First-principles data

Crystal  Symmetry  System  Functional  Remark  Result
wurtzite GaAs  P63mc  -  GFN1-xTB (tight binding)  -  ω_max(Γ) of the simulation cell 222.1 cm^-1
Be₂KCsBr₆  Cm  +0.75% biaxial strain parallel to (100)  GGA-PBEsol  -  elastic strain energy 0.381 meV/atom; average in-plane normal stress (+ tensile, − compressive) 0.253 GPa
Ga₃BP₃Bi  Amm2  -  r²SCAN  doubtful  one-third of the trace of the high-frequency dielectric tensor 12.14; isotropically averaged refractive index n(λ → ∞) 3.485
ZnRh₂Cu  I4̄m2  -  GGA-PBEsol  -  wavenumber of the lowest-lying optical phonon at the Brillouin zone centre (negative if imaginary) 144.2 cm^-1